Relaxed structures from a DFT study of Ru(acac)2(CO)2 adsorbed on Al-terminated RuAl(100) precovered with 2.5 CH3 per nm²

They can include metastable forms and reference structures, such as a clean host or a free molecule. Learned potentials proposed many of the starting structures, and made any amorphous part.

A slab (Al72C16H26O6Ru55), relaxed in rev-vdW-DF2 with the first 72 atoms held:
175
Lattice="12.6974 0 0 0 12.6974 0 0 0 30" pbc="T T F"
Al 0 0 6
Al 4.233 0 6
Al 8.465 0 6
Al 2.116 2.116 6
Al 6.349 2.116 6
Al 10.581 2.116 6
Al 0 4.233 6
Al 4.233 4.233 6
Al 8.465 4.233 6
Al 2.116 6.349 6
Al 6.349 6.349 6
Al 10.581 6.349 6
Al 0 8.465 6
Al 4.233 8.465 6
Al 8.465 8.465 6
Al 2.116 10.581 6
Al 6.349 10.581 6
Al 10.581 10.581 6
Ru 2.116 0 7.496
Ru 6.349 0 7.496
Ru 10.581 0 7.496
Ru 0 2.116 7.496
Ru 4.233 2.116 7.496
Ru 8.465 2.116 7.496
Ru 2.116 4.233 7.496
Ru 6.349 4.233 7.496
Ru 10.581 4.233 7.496
Ru 0 6.349 7.496
Ru 4.233 6.349 7.496
Ru 8.465 6.349 7.496
Ru 2.116 8.465 7.496
Ru 6.349 8.465 7.496
Ru 10.581 8.465 7.496
Ru 0 10.581 7.496
Ru 4.233 10.581 7.496
Ru 8.465 10.581 7.496
Al 0 0 8.993
Al 4.233 0 8.993
Al 8.465 0 8.993
Al 2.116 2.116 8.993
Al 6.349 2.116 8.993
Al 10.581 2.116 8.993
Al 0 4.233 8.993
Al 4.233 4.233 8.993
Al 8.465 4.233 8.993
Al 2.116 6.349 8.993
Al 6.349 6.349 8.993
Al 10.581 6.349 8.993
Al 0 8.465 8.993
Al 4.233 8.465 8.993
Al 8.465 8.465 8.993
Al 2.116 10.581 8.993
Al 6.349 10.581 8.993
Al 10.581 10.581 8.993
Ru 2.116 0 10.489
Ru 6.349 0 10.489
Ru 10.581 0 10.489
Ru 0 2.116 10.489
Ru 4.233 2.116 10.489
Ru 8.465 2.116 10.489
Ru 2.116 4.233 10.489
Ru 6.349 4.233 10.489
Ru 10.581 4.233 10.489
Ru 0 6.349 10.489
Ru 4.233 6.349 10.489
Ru 8.465 6.349 10.489
Ru 2.116 8.465 10.489
Ru 6.349 8.465 10.489
Ru 10.581 8.465 10.489
Ru 0 10.581 10.489
Ru 4.233 10.581 10.489
Ru 8.465 10.581 10.489
Al 12.693 4.234 11.947
Al 8.491 0.006 11.964
Al 2.119 2.103 11.954
Al 10.566 2.108 11.983
Al 6.363 2.15 11.968
Al 4.238 4.237 11.954
Al 8.46 4.215 11.969
Al 6.353 6.348 11.993
Al 2.118 6.356 11.962
Al 10.572 6.353 11.981
Al 4.238 8.466 11.959
Al 8.461 8.462 11.956
Al 12.696 8.465 11.952
Al 2.114 10.589 11.979
Al 6.346 10.562 11.981
Al 10.596 10.586 11.992
Al 4.215 12.692 11.954
Al 12.687 12.693 11.97
Ru 6.362 0.021 13.414
Ru 4.255 2.106 13.5
Ru 12.694 2.115 13.5
Ru 2.115 4.233 13.505
Ru 6.342 4.239 13.541
Ru 10.578 4.254 13.516
Ru 4.26 6.348 13.533
Ru 8.463 6.348 13.517
Ru 12.666 6.347 13.521
Ru 2.118 8.496 13.503
Ru 6.349 8.46 13.531
Ru 10.582 8.461 13.507
Ru 0.005 10.579 13.517
Ru 4.218 10.599 13.525
Ru 8.489 10.595 13.493
Ru 8.449 2.07 13.584
Ru 2.134 12.665 13.55
Ru 10.54 12.671 13.583
Al 2.126 2.095 14.734
Al 8.459 4.231 14.746
Al 2.114 6.375 14.737
Al 8.468 8.485 14.736
Al 12.692 8.469 14.744
Al 4.299 0.002 14.823
Al 10.607 2.137 14.819
Al 4.232 4.222 14.758
Al 12.69 4.235 14.754
Al 4.237 8.486 14.752
Al 12.687 12.69 14.751
Al 6.333 2.102 14.936
Al 6.349 10.623 14.869
Al 8.382 12.618 14.964
Al 6.376 6.358 15.075
Al 10.544 6.362 15.073
Al 2.113 10.577 15.077
Al 10.606 10.555 15.079
O 7.801 12.251 16.729
O 6.177 1.69 16.786
O 10.428 2.299 16.832
C 6.641 11.402 16.864
C 9.3 1.901 17.018
C 5.154 0.784 17.068
H 3.573 2.258 17.141
C 6.353 6.316 17.085
C 10.52 6.353 17.083
C 2.062 10.454 17.09
C 10.724 10.515 17.084
C 5.407 12.124 17.144
H 6.299 5.271 17.438
H 7.748 9.623 17.449
H 1.174 9.893 17.431
H 11.563 11.138 17.444
H 10.12 5.403 17.482
H 11.531 6.48 17.51
H 7.259 6.761 17.533
H 5.48 6.852 17.501
H 9.895 7.162 17.499
H 10.893 9.497 17.477
H 2.943 9.928 17.503
H 4.581 11.513 17.521
H 9.807 10.901 17.556
H 2.008 11.441 17.583
C 3.961 1.41 17.732
C 6.925 10.253 17.824
H 3.152 0.683 17.89
H 6.038 9.611 17.943
Ru 7.928 1.219 18.023
H 4.265 1.821 18.711
H 7.215 10.635 18.819
O 7.704 3.036 18.983
C 9.257 0.628 19.167
O 6.564 0.379 19.393
H 6.589 5.313 19.799
O 10.081 0.287 19.902
C 7.056 3.245 20.07
C 6.12 0.951 20.452
C 7.099 4.675 20.538
H 8.144 5.015 20.58
H 4.424 12.377 20.742
C 6.334 2.291 20.809
C 5.273 0.065 21.328
H 6.626 4.803 21.518
H 5.865 11.891 21.644
H 5.869 2.635 21.731
H 4.895 0.589 22.212

A slab (Al72C16H26O6Ru55), relaxed in rev-vdW-DF2 with the first 72 atoms held:
175
Lattice="12.6974 0 0 0 12.6974 0 0 0 30" pbc="T T F"
Al 0 0 6
Al 4.233 0 6
Al 8.465 0 6
Al 2.116 2.116 6
Al 6.349 2.116 6
Al 10.581 2.116 6
Al 0 4.233 6
Al 4.233 4.233 6
Al 8.465 4.233 6
Al 2.116 6.349 6
Al 6.349 6.349 6
Al 10.581 6.349 6
Al 0 8.465 6
Al 4.233 8.465 6
Al 8.465 8.465 6
Al 2.116 10.581 6
Al 6.349 10.581 6
Al 10.581 10.581 6
Ru 2.116 0 7.496
Ru 6.349 0 7.496
Ru 10.581 0 7.496
Ru 0 2.116 7.496
Ru 4.233 2.116 7.496
Ru 8.465 2.116 7.496
Ru 2.116 4.233 7.496
Ru 6.349 4.233 7.496
Ru 10.581 4.233 7.496
Ru 0 6.349 7.496
Ru 4.233 6.349 7.496
Ru 8.465 6.349 7.496
Ru 2.116 8.465 7.496
Ru 6.349 8.465 7.496
Ru 10.581 8.465 7.496
Ru 0 10.581 7.496
Ru 4.233 10.581 7.496
Ru 8.465 10.581 7.496
Al 0 0 8.993
Al 4.233 0 8.993
Al 8.465 0 8.993
Al 2.116 2.116 8.993
Al 6.349 2.116 8.993
Al 10.581 2.116 8.993
Al 0 4.233 8.993
Al 4.233 4.233 8.993
Al 8.465 4.233 8.993
Al 2.116 6.349 8.993
Al 6.349 6.349 8.993
Al 10.581 6.349 8.993
Al 0 8.465 8.993
Al 4.233 8.465 8.993
Al 8.465 8.465 8.993
Al 2.116 10.581 8.993
Al 6.349 10.581 8.993
Al 10.581 10.581 8.993
Ru 2.116 0 10.489
Ru 6.349 0 10.489
Ru 10.581 0 10.489
Ru 0 2.116 10.489
Ru 4.233 2.116 10.489
Ru 8.465 2.116 10.489
Ru 2.116 4.233 10.489
Ru 6.349 4.233 10.489
Ru 10.581 4.233 10.489
Ru 0 6.349 10.489
Ru 4.233 6.349 10.489
Ru 8.465 6.349 10.489
Ru 2.116 8.465 10.489
Ru 6.349 8.465 10.489
Ru 10.581 8.465 10.489
Ru 0 10.581 10.489
Ru 4.233 10.581 10.489
Ru 8.465 10.581 10.489
Al 0 4.237 11.948
Al 8.49 0.012 11.965
Al 2.119 2.108 11.959
Al 6.368 2.147 11.971
Al 10.564 2.114 11.978
Al 4.236 4.239 11.953
Al 8.459 4.216 11.97
Al 6.349 6.35 12.001
Al 2.116 6.357 11.991
Al 10.578 6.35 11.98
Al 0.003 8.464 11.954
Al 4.235 8.466 11.961
Al 8.461 8.457 11.953
Al 2.118 10.581 11.984
Al 6.335 10.563 11.972
Al 10.593 10.585 11.966
Al 4.214 12.692 11.955
Al 12.693 12.692 11.967
Ru 6.364 0.018 13.421
Ru -0.001 2.112 13.494
Ru 4.253 2.103 13.488
Ru 6.344 4.241 13.532
Ru 2.116 4.261 13.508
Ru 10.577 4.257 13.501
Ru 8.463 6.35 13.526
Ru 12.694 6.35 13.524
Ru 4.232 6.351 13.524
Ru 10.582 8.432 13.508
Ru 2.116 8.464 13.514
Ru 6.351 8.462 13.529
Ru 0.028 10.581 13.516
Ru 4.218 10.601 13.52
Ru 8.452 10.594 13.478
Ru 10.547 0.008 13.575
Ru 8.454 2.073 13.605
Ru 2.134 12.667 13.563
Al 2.128 2.123 14.73
Al -0.001 4.239 14.741
Al 4.23 4.226 14.743
Al 0.002 8.461 14.749
Al 4.235 8.48 14.743
Al 8.463 8.481 14.744
Al 10.582 10.557 14.745
Al 4.298 0.003 14.829
Al 10.625 2.17 14.829
Al 8.457 4.241 14.751
Al 12.692 12.694 14.763
Al 6.324 2.106 14.929
Al 6.329 10.62 14.884
Al 8.383 12.618 14.969
Al 10.57 6.336 15.076
Al 2.119 6.367 15.066
Al 6.345 6.357 15.07
Al 2.138 10.552 15.078
O 7.82 12.239 16.726
O 6.176 1.692 16.768
O 10.417 2.313 16.779
C 9.26 1.924 16.883
C 6.651 11.397 16.868
C 5.16 0.783 17.07
H 3.575 2.254 17.15
C 2.131 6.319 17.074
C 6.32 6.316 17.078
C 10.543 6.353 17.084
C 2.064 10.463 17.091
C 5.421 12.126 17.156
H 6.24 5.274 17.435
H 1.167 9.915 17.432
H 10.225 5.38 17.502
H 1.263 5.768 17.478
H 3.039 5.825 17.463
H 11.536 6.578 17.511
H 7.241 6.736 17.52
H 5.465 6.874 17.5
H 9.843 7.111 17.479
H 2.102 7.33 17.519
H 7.785 9.648 17.474
H 2.931 9.938 17.532
H 4.601 11.516 17.548
H 2.011 11.463 17.557
C 3.973 1.412 17.742
C 6.946 10.263 17.842
H 3.169 0.685 17.92
Ru 7.945 1.241 17.983
H 6.073 9.601 17.962
H 4.291 1.834 18.713
H 7.221 10.661 18.834
O 7.755 3.067 18.92
C 9.323 0.663 19.062
O 6.602 0.422 19.405
O 10.195 0.296 19.729
H 6.613 5.349 19.793
C 7.148 3.293 20.027
H 8.251 5.089 20.401
C 6.201 1.012 20.469
C 7.215 4.728 20.476
C 6.446 2.354 20.802
H 4.493 12.475 20.842
C 5.373 0.152 21.388
H 6.846 4.858 21.499
H 6.018 2.716 21.736
H 5.961 11.969 21.689
H 5.041 0.692 22.282

A slab (Al72C16H26O6Ru55), relaxed in rev-vdW-DF2 with the first 72 atoms held:
175
Lattice="12.6974 0 0 0 12.6974 0 0 0 30" pbc="T T F"
Al 0 0 6
Al 4.233 0 6
Al 8.465 0 6
Al 2.116 2.116 6
Al 6.349 2.116 6
Al 10.581 2.116 6
Al 0 4.233 6
Al 4.233 4.233 6
Al 8.465 4.233 6
Al 2.116 6.349 6
Al 6.349 6.349 6
Al 10.581 6.349 6
Al 0 8.465 6
Al 4.233 8.465 6
Al 8.465 8.465 6
Al 2.116 10.581 6
Al 6.349 10.581 6
Al 10.581 10.581 6
Ru 2.116 0 7.496
Ru 6.349 0 7.496
Ru 10.581 0 7.496
Ru 0 2.116 7.496
Ru 4.233 2.116 7.496
Ru 8.465 2.116 7.496
Ru 2.116 4.233 7.496
Ru 6.349 4.233 7.496
Ru 10.581 4.233 7.496
Ru 0 6.349 7.496
Ru 4.233 6.349 7.496
Ru 8.465 6.349 7.496
Ru 2.116 8.465 7.496
Ru 6.349 8.465 7.496
Ru 10.581 8.465 7.496
Ru 0 10.581 7.496
Ru 4.233 10.581 7.496
Ru 8.465 10.581 7.496
Al 0 0 8.993
Al 4.233 0 8.993
Al 8.465 0 8.993
Al 2.116 2.116 8.993
Al 6.349 2.116 8.993
Al 10.581 2.116 8.993
Al 0 4.233 8.993
Al 4.233 4.233 8.993
Al 8.465 4.233 8.993
Al 2.116 6.349 8.993
Al 6.349 6.349 8.993
Al 10.581 6.349 8.993
Al 0 8.465 8.993
Al 4.233 8.465 8.993
Al 8.465 8.465 8.993
Al 2.116 10.581 8.993
Al 6.349 10.581 8.993
Al 10.581 10.581 8.993
Ru 2.116 0 10.489
Ru 6.349 0 10.489
Ru 10.581 0 10.489
Ru 0 2.116 10.489
Ru 4.233 2.116 10.489
Ru 8.465 2.116 10.489
Ru 2.116 4.233 10.489
Ru 6.349 4.233 10.489
Ru 10.581 4.233 10.489
Ru 0 6.349 10.489
Ru 4.233 6.349 10.489
Ru 8.465 6.349 10.489
Ru 2.116 8.465 10.489
Ru 6.349 8.465 10.489
Ru 10.581 8.465 10.489
Ru 0 10.581 10.489
Ru 4.233 10.581 10.489
Ru 8.465 10.581 10.489
Al 8.499 0.011 11.971
Al 2.115 2.114 11.957
Al 6.364 2.146 11.968
Al 10.569 2.111 11.98
Al -0.001 4.229 11.955
Al 4.239 4.24 11.954
Al 8.458 4.218 11.966
Al 10.581 6.35 11.981
Al 2.115 6.353 11.983
Al 6.346 6.35 12.005
Al 0.002 8.468 11.96
Al 4.238 8.46 11.96
Al 8.459 8.455 11.953
Al 2.116 10.582 11.963
Al 6.343 10.563 11.963
Al 10.59 10.587 11.964
Al 4.211 12.695 11.957
Al 12.689 12.694 11.993
Ru 6.365 0.018 13.426
Ru 4.258 2.104 13.492
Ru 12.694 2.081 13.517
Ru 6.343 4.238 13.535
Ru 2.118 4.265 13.494
Ru 10.577 4.257 13.495
Ru 4.233 6.35 13.538
Ru 8.463 6.349 13.525
Ru 12.693 6.351 13.542
Ru 2.118 8.434 13.511
Ru 10.583 8.43 13.507
Ru 6.35 8.46 13.541
Ru 0 10.609 13.523
Ru 4.254 10.598 13.505
Ru 8.451 10.592 13.467
Ru 2.11 0.001 13.553
Ru 10.576 0.009 13.588
Ru 8.448 2.07 13.583
Al 2.127 2.143 14.731
Al 4.228 4.224 14.747
Al 8.458 4.231 14.741
Al 12.696 4.214 14.732
Al 8.466 8.479 14.743
Al 2.134 10.56 14.748
Al 10.56 10.559 14.747
Al 4.281 0.006 14.818
Al 10.61 2.165 14.822
Al 4.235 8.479 14.756
Al 12.696 8.484 14.754
Al 6.333 2.096 14.938
Al 6.358 10.622 14.883
Al 8.41 12.622 14.958
Al 2.11 6.345 15.074
Al 10.573 6.329 15.078
Al 6.35 6.352 15.076
Al -0.001 12.694 15.09
O 7.846 12.243 16.732
O 6.181 1.667 16.787
O 10.415 2.363 16.837
C 6.69 11.388 16.875
C 9.303 1.931 17.021
C 5.168 0.748 17.071
C 2.113 6.322 17.083
C 6.353 6.304 17.086
C 10.54 6.319 17.086
C 0.053 12.658 17.098
H 3.576 2.211 17.16
C 5.45 12.095 17.161
H 6.149 5.279 17.444
H 0.191 0.964 17.539
H 1.657 5.399 17.483
H 9.86 5.547 17.489
H 11.54 6.121 17.51
H 3.137 6.377 17.493
H 7.328 6.605 17.507
H 5.584 6.964 17.526
H 1.546 7.167 17.51
H 10.204 7.288 17.498
H 7.845 9.643 17.452
H 4.638 11.47 17.547
H 0.884 12.026 17.461
H 11.825 12.242 17.534
C 3.968 1.358 17.74
C 7.004 10.246 17.834
H 3.158 0.628 17.883
Ru 7.94 1.222 18.022
H 6.14 9.575 17.955
H 4.265 1.757 18.726
H 7.286 10.636 18.828
O 7.703 3.038 18.975
C 9.268 0.621 19.16
O 6.59 0.372 19.402
H 6.627 5.312 19.785
O 10.083 0.243 19.887
C 7.072 3.243 20.073
C 6.167 0.94 20.473
C 7.112 4.673 20.538
H 8.159 5.005 20.608
C 6.377 2.281 20.826
H 4.503 12.335 20.808
C 5.356 0.044 21.372
H 6.616 4.806 21.506
H 5.972 11.885 21.683
H 5.928 2.62 21.758
H 4.986 0.568 22.26

A slab (Al72C16H26O6Ru55), relaxed in rev-vdW-DF2 with the first 72 atoms held:
175
Lattice="12.6974 0 0 0 12.6974 0 0 0 30" pbc="T T F"
Al 0 0 6
Al 4.233 0 6
Al 8.465 0 6
Al 2.116 2.116 6
Al 6.349 2.116 6
Al 10.581 2.116 6
Al 0 4.233 6
Al 4.233 4.233 6
Al 8.465 4.233 6
Al 2.116 6.349 6
Al 6.349 6.349 6
Al 10.581 6.349 6
Al 0 8.465 6
Al 4.233 8.465 6
Al 8.465 8.465 6
Al 2.116 10.581 6
Al 6.349 10.581 6
Al 10.581 10.581 6
Ru 2.116 0 7.496
Ru 6.349 0 7.496
Ru 10.581 0 7.496
Ru 0 2.116 7.496
Ru 4.233 2.116 7.496
Ru 8.465 2.116 7.496
Ru 2.116 4.233 7.496
Ru 6.349 4.233 7.496
Ru 10.581 4.233 7.496
Ru 0 6.349 7.496
Ru 4.233 6.349 7.496
Ru 8.465 6.349 7.496
Ru 2.116 8.465 7.496
Ru 6.349 8.465 7.496
Ru 10.581 8.465 7.496
Ru 0 10.581 7.496
Ru 4.233 10.581 7.496
Ru 8.465 10.581 7.496
Al 0 0 8.993
Al 4.233 0 8.993
Al 8.465 0 8.993
Al 2.116 2.116 8.993
Al 6.349 2.116 8.993
Al 10.581 2.116 8.993
Al 0 4.233 8.993
Al 4.233 4.233 8.993
Al 8.465 4.233 8.993
Al 2.116 6.349 8.993
Al 6.349 6.349 8.993
Al 10.581 6.349 8.993
Al 0 8.465 8.993
Al 4.233 8.465 8.993
Al 8.465 8.465 8.993
Al 2.116 10.581 8.993
Al 6.349 10.581 8.993
Al 10.581 10.581 8.993
Ru 2.116 0 10.489
Ru 6.349 0 10.489
Ru 10.581 0 10.489
Ru 0 2.116 10.489
Ru 4.233 2.116 10.489
Ru 8.465 2.116 10.489
Ru 2.116 4.233 10.489
Ru 6.349 4.233 10.489
Ru 10.581 4.233 10.489
Ru 0 6.349 10.489
Ru 4.233 6.349 10.489
Ru 8.465 6.349 10.489
Ru 2.116 8.465 10.489
Ru 6.349 8.465 10.489
Ru 10.581 8.465 10.489
Ru 0 10.581 10.489
Ru 4.233 10.581 10.489
Ru 8.465 10.581 10.489
Al 12.684 4.229 11.948
Al 12.692 8.464 11.948
Al 8.472 0.007 11.973
Al 12.692 0.004 11.97
Al 2.111 2.097 11.971
Al 6.361 2.131 11.989
Al 10.576 2.121 12.001
Al 4.246 4.231 11.967
Al 8.454 4.215 11.977
Al 6.355 6.343 11.983
Al 10.57 6.346 11.983
Al 2.122 6.361 11.951
Al 4.234 8.447 11.954
Al 8.468 8.463 11.957
Al 2.115 10.601 11.954
Al 6.348 10.586 11.953
Al 10.585 10.589 11.962
Al 4.237 12.694 11.964
Ru 2.131 4.223 13.433
Ru 6.384 0.037 13.535
Ru 0.001 2.111 13.529
Ru 4.232 2.113 13.498
Ru 10.576 4.237 13.509
Ru 6.311 4.25 13.533
Ru 8.465 6.347 13.527
Ru 12.667 6.354 13.518
Ru 6.348 8.431 13.512
Ru 10.583 8.438 13.53
Ru 2.113 8.471 13.505
Ru 0.002 10.585 13.502
Ru 4.231 10.574 13.496
Ru 8.471 10.606 13.487
Ru 2.127 0.036 13.583
Ru 10.547 0.043 13.564
Ru 8.468 2.062 13.572
Ru 4.265 6.314 13.553
Al 0.017 4.232 14.718
Al 8.445 4.205 14.73
Al 2.117 6.326 14.709
Al 8.461 8.484 14.747
Al 6.359 10.575 14.718
Al 10.578 10.587 14.745
Al 12.673 0.007 14.775
Al 4.234 8.445 14.752
Al 12.695 8.465 14.766
Al 2.12 10.591 14.759
Al 4.287 12.688 14.783
Al 2.14 2.193 14.94
Al 6.309 2.171 14.95
Al 4.203 4.192 14.976
Al 10.592 2.17 15.091
Al 6.371 6.327 15.088
Al 10.554 6.312 15.078
Al 8.452 12.67 15.107
O 2.391 2.794 16.694
O 6.136 2.294 16.783
H 1.983 5.453 16.811
C 3.484 3.851 16.907
O 4.497 12.31 17.018
C 10.728 2.322 17.096
C 10.596 6.296 17.089
C 6.434 6.363 17.1
C 8.396 12.444 17.101
H 11.609 2.925 17.385
H 7.462 11.943 17.417
H 9.84 2.816 17.532
C 2.813 5.105 17.462
H 6.134 5.398 17.545
H 9.895 5.557 17.514
H 3.558 5.913 17.548
H 11.601 6.036 17.469
H 7.454 6.579 17.464
H 5.771 7.136 17.527
H 10.332 7.279 17.516
H 9.236 11.827 17.466
C 3.817 0.418 17.552
H 8.448 0.711 17.628
H 10.826 1.339 17.587
C 5.596 2.645 17.893
C 4.326 3.266 18.035
O 0.418 12.407 18.13
C 1.283 0.464 18.27
Ru 2.764 1.639 18.37
H 2.347 4.938 18.446
H 4.225 3.762 19.013
H 6.69 1.278 19.125
C 6.403 2.34 19.123
H 7.339 2.922 19.082
O 1.526 3.053 19.291
H 5.861 2.579 20.046
H 11.803 3.648 20.179
O 3.352 0.998 20.253
C 1.101 2.976 20.495
H 0.249 4.938 20.558
C 12.663 3.907 20.817
C 2.734 1.278 21.343
C 1.626 2.127 21.487
H 12.365 3.861 21.871
H 3.322 12.211 22.404
H 1.189 2.201 22.481
C 3.316 0.602 22.557
H 4.364 0.915 22.68
H 2.761 0.841 23.471

A slab (Al72C16H26O6Ru55), relaxed in rev-vdW-DF2 with the first 72 atoms held:
175
Lattice="12.6974 0 0 0 12.6974 0 0 0 30" pbc="T T F"
Al 0 0 6
Al 4.233 0 6
Al 8.465 0 6
Al 2.116 2.116 6
Al 6.349 2.116 6
Al 10.581 2.116 6
Al 0 4.233 6
Al 4.233 4.233 6
Al 8.465 4.233 6
Al 2.116 6.349 6
Al 6.349 6.349 6
Al 10.581 6.349 6
Al 0 8.465 6
Al 4.233 8.465 6
Al 8.465 8.465 6
Al 2.116 10.581 6
Al 6.349 10.581 6
Al 10.581 10.581 6
Ru 2.116 0 7.496
Ru 6.349 0 7.496
Ru 10.581 0 7.496
Ru 0 2.116 7.496
Ru 4.233 2.116 7.496
Ru 8.465 2.116 7.496
Ru 2.116 4.233 7.496
Ru 6.349 4.233 7.496
Ru 10.581 4.233 7.496
Ru 0 6.349 7.496
Ru 4.233 6.349 7.496
Ru 8.465 6.349 7.496
Ru 2.116 8.465 7.496
Ru 6.349 8.465 7.496
Ru 10.581 8.465 7.496
Ru 0 10.581 7.496
Ru 4.233 10.581 7.496
Ru 8.465 10.581 7.496
Al 0 0 8.993
Al 4.233 0 8.993
Al 8.465 0 8.993
Al 2.116 2.116 8.993
Al 6.349 2.116 8.993
Al 10.581 2.116 8.993
Al 0 4.233 8.993
Al 4.233 4.233 8.993
Al 8.465 4.233 8.993
Al 2.116 6.349 8.993
Al 6.349 6.349 8.993
Al 10.581 6.349 8.993
Al 0 8.465 8.993
Al 4.233 8.465 8.993
Al 8.465 8.465 8.993
Al 2.116 10.581 8.993
Al 6.349 10.581 8.993
Al 10.581 10.581 8.993
Ru 2.116 0 10.489
Ru 6.349 0 10.489
Ru 10.581 0 10.489
Ru 0 2.116 10.489
Ru 4.233 2.116 10.489
Ru 8.465 2.116 10.489
Ru 2.116 4.233 10.489
Ru 6.349 4.233 10.489
Ru 10.581 4.233 10.489
Ru 0 6.349 10.489
Ru 4.233 6.349 10.489
Ru 8.465 6.349 10.489
Ru 2.116 8.465 10.489
Ru 6.349 8.465 10.489
Ru 10.581 8.465 10.489
Ru 0 10.581 10.489
Ru 4.233 10.581 10.489
Ru 8.465 10.581 10.489
Al 0.004 0.001 11.983
Al 4.227 0.018 11.955
Al 8.493 -0.001 11.963
Al 2.108 2.11 11.981
Al 6.349 2.131 11.96
Al 10.591 2.107 11.996
Al 4.236 4.235 11.965
Al 8.467 4.235 11.954
Al 12.693 4.222 11.96
Al 2.123 6.345 11.964
Al 10.575 6.346 11.988
Al 6.348 6.355 11.987
Al 4.245 8.437 11.955
Al -0.001 8.478 11.96
Al 8.462 8.466 11.96
Al 2.07 10.588 11.966
Al 6.361 10.567 11.971
Al 10.574 10.59 12.006
Ru 4.199 10.579 13.396
Ru 4.22 2.083 13.532
Ru 8.494 2.116 13.5
Ru 12.686 2.081 13.543
Ru 2.119 4.215 13.497
Ru 10.582 4.232 13.518
Ru 6.351 4.264 13.513
Ru 8.466 6.35 13.514
Ru 12.669 6.35 13.513
Ru 2.144 8.481 13.482
Ru 6.33 8.46 13.526
Ru 10.58 8.46 13.509
Ru 8.449 10.589 13.512
Ru 12.671 10.618 13.548
Ru 2.132 12.687 13.525
Ru 6.34 12.688 13.465
Ru 10.632 0 13.579
Ru 4.262 6.371 13.564
Al 8.466 0.001 14.746
Al 6.361 2.115 14.739
Al -0.001 4.215 14.746
Al 2.109 6.354 14.737
Al 0.014 8.49 14.732
Al 8.453 8.474 14.74
Al 4.237 4.22 14.753
Al 8.469 4.232 14.754
Al 2.104 2.102 14.923
Al 4.249 8.534 14.878
Al 2.107 10.585 14.921
Al 6.274 10.589 14.921
Al 4.252 12.622 14.904
Al 0.064 12.695 15.014
Al 10.585 2.123 15.091
Al 6.378 6.371 15.086
Al 10.566 6.354 15.07
Al 10.549 10.561 15.069
O 4.479 12.096 16.617
O 2.379 2.12 16.709
O 2.289 10.242 16.686
O 0.348 0.059 16.778
C 5.35 10.943 16.803
C 10.509 2.181 17.093
C 6.433 6.338 17.093
C 10.61 6.354 17.075
C 10.312 10.378 17.052
C 3.238 9.448 17.187
C 4.6 9.707 17.162
H 1.964 7.705 17.314
H 9.403 9.792 17.281
H 10.266 1.19 17.517
H 11.476 2.482 17.535
H 9.747 2.888 17.465
H 10.968 5.389 17.475
H 6.993 5.468 17.476
H 5.42 6.273 17.531
H 9.615 6.532 17.519
H 11.279 7.14 17.468
H 6.914 7.238 17.516
H 11.152 9.852 17.532
H 7.013 12.139 17.536
H 10.197 11.352 17.556
H 5.211 8.948 17.663
C 2.703 8.25 17.931
C 6.407 11.271 17.852
C 0.737 0.068 18.016
C 5.181 2.094 17.974
C 2.073 2.283 18.048
O 6.12 2.791 17.971
H 7.091 10.422 18.009
Ru 3.684 1.021 18.057
H 0.991 4.135 18.207
H 2.775 4.305 18.192
H 3.495 7.562 18.253
H 0.596 10.662 18.311
C 1.41 1.13 18.64
C 1.941 3.685 18.553
H 2.16 8.604 18.824
H 5.945 11.522 18.824
C 0.346 11.583 18.854
H 11.955 11.592 19.014
H 1.374 1.127 19.731
H 1.938 3.699 19.651
C 4.183 0.542 19.76
H 0.853 11.589 19.827
O 4.435 0.286 20.868
